Calculated properties

crystal  symmetry  system  functional  result
PtTe  R-3m  -  rev-vdW-DF2  theoretical density 11.53 g cm⁻³; decomposition energy ΔEd (compound minus competing phases) -2 meV atom⁻¹; density of states at the Fermi level 0.51 per eV per atom
SrIn2S4  Cmcm  gap: HSE06, wavelength: 589, thickness: 500  r2SCAN+rVV10 with independent particles and HSE06's gap, at long wavelengths  static refractive index in the independent-particle approximation 2.62; long-wavelength birefringence in the independent-particle approximation 0.066
BaMgAsF  P4/nmm  -  an optimally tuned hybrid (PBE-based)  SR exact-exchange weight from optimal tuning 28.6 %; spread of the Wannier function used for tuning 3.70 Å²
LiBC  P6_3/mmc  -  rev-vdW-DF2  cell volume per atom 7.6 Å³ per atom